First-principles data

Y₂CO (R3̄m, #166) | r²SCAN | magnetization M: 0.00 μB per atom
elpasolite CoKRb₂F₆ | r²SCAN | magnetization M: 0.00 μB per atom
calcium zinc nitride (Ca₂ZnN₂) (I4/mmm, #139) | r²SCAN | magnetization M: 0.00 μB per atom
yttrium indium telluride (YInTe) (P4/nmm, #129) | r2SCAN+rVV10 | magnetization M: 0.00 μB per atom
titanium niobium molybdenum nitride (TiNb₂MoN₄) (R3m, #160) | r²SCAN | magnetization M: 0.00 μB per atom
AcAgBi2 (P4/nmm) | r²SCAN | magnetization M: 0.00 μB per atom
ordered ScHf₀.₅Zr₀.₅N₂ (P4/mmm, #123) | GGA-PBEsol | magnetization M: 0.00 μB per atom
niobium cobalt germanide (Nb₆CoGe) (Pm3̄, #200) | r²SCAN | magnetization M: 0.00 μB per atom
GaAgSeS (I2₁2₁2₁, #24) | HSE | magnetization M: 0.00 μB per atom
cesium protactinium fluoride (Cs₂PaF₇) (C2/c, #15) | r²SCAN | magnetization M: 0.00 μB per atom
Ba3W2O9 (R-3m) | r²SCAN | magnetization M: 0.00 μB per atom
lanthanum aluminum hydride (LaAlH₆) (R3̄m, #166) | r²SCAN | magnetization M: 0.00 μB per atom
Tl3BiSe3 (R3m) | r²SCAN | magnetization M: 0.00 μB per atom
BaPdF6 (R-3m) | r²SCAN | magnetization M: 0.00 μB per atom
ordered K₀.₅Li₀.₅HgAs (P3̄m1, #164) | r²SCAN | magnetization M: 0.00 μB per atom
NaTiO₅P (Cc, #9) | GGA-PBEsol | magnetization M: 0.00 μB per atom
intermetallic HfPtZn (Cmcm, #63) | r²SCAN | magnetization M: 0.00 μB per atom
SrBaNBr (R3̄m, #166) | r2SCAN+rVV10 | magnetization M: 0.00 μB per atom
potassium platinum telluride (K₆PtTe₂) (Fm3̄m, #225) | GGA-PBE | magnetization M: 0.00 μB per atom
intermetallic Li₃NdBi₂ (P3̄m1, #164) | r2SCAN+rVV10 (remark: 4f moments left out) | magnetization M: 0.00 μB per atom
RbAlCl4 (Fddd) | r2SCAN+rVV10 | magnetization M: 0.00 μB per atom
copper magnesium sulfide (Cu₃MgS₈) (P2/m, #10) | r²SCAN | magnetization M: 0.00 μB per atom
rhodium germanide (Rh₃Ge₄) (I4₁/a, #88) | DFT-LDA | magnetization M: 0.00 μB per atom
Li₁₁Si₆As₅Te₂₂ (P1, #1) | r2SCAN+rVV10 | magnetization M: 0.00 μB per atom